Simulation summary

With transition-state theory on PBE0-D3(BJ), we obtain for the gas-phase reaction V(NtBu)(OiPr)3 → V(NtBu)(OH)(OiPr)2 + propene (remark: not checked against measurements) a log10 of the high-pressure rate constant in s⁻¹ (200 °C) of -13.6, a log10 of the high-pressure rate constant in s⁻¹ (300 °C) of -8.7 and a log10 of the high-pressure rate constant in s⁻¹ (400 °C) of -5.3.